Calculated properties

Formula	Symmetry	Method	Remark	Result
CsBa₂IO₆	R-3	DFT-r2SCAN	-	electron effective mass mn* (density of states) 0.61 m_0; Nc at 300 K 1.2e+19 cm⁻³; energy separation to the next conduction band 1.62 eV; effective hole mass 2.6 m_0; DOS effective mass m*_DOS (holes) 5.1 m_0; hole effective density of states (Nv) at 300 K 2.9e+20 cm⁻³
MnN4H8Cl2	C2/m	r2SCAN+rVV10	-	3p-projected electron count per Cl site in the occupied bands 5.7; mean energy of the filled chlorine 3p states measured from the valence band edge -3.08 eV
Cs₂AuNbS₄	Fddd	r2SCAN+rVV10	-	energy separation between the two highest valence bands 0.21 eV
LiOsCl6	C2/m	r2SCAN+rVV10	-	in-plane electron effective mass 2.6 m_0; electron effective mass mn* (density of states) 5.1 m_0; Nc at 300 K 2.9e+20 cm⁻³; E(next same-spin CB) − E(lowest CB) 0.21 eV; effective hole mass 1.5 m_0; in-plane hole mass 1.0 m_0
Ag₃VSe₄	Pmn2₁	r2SCAN+rVV10 shifted to the HSE06 gap	-	refractive index along the a axis at 589 nm 3.86; RI at 589 nm (along b) 3.26; refractive index along the c axis at 589 nm 3.59
SnV3S6	P63/mcm	DFT-r2SCAN	-	calculated band gap 0.1 eV
V₂Pd₂C	R-3m	DFT-r2SCAN	-	N(EF) 1.02 per eV per atom
Nd₃SbO₇	Cmcm	DFT-r2SCAN	4f levels left out	convex hull distance ΔE_hull 0.0 meV/atom; theoretical density 6.88 g/cm³; formation energy with SOC -3.095 eV per atom